- triclinic Cu4P4As3N5 (P1): DFT-r2SCAN average volume per atom 13.7 Å3/atom
- cubic BaSrSi (F-43m), (110) slab, d_slab = 13.6 Å: N12-SX ionisation energy 2.54 eV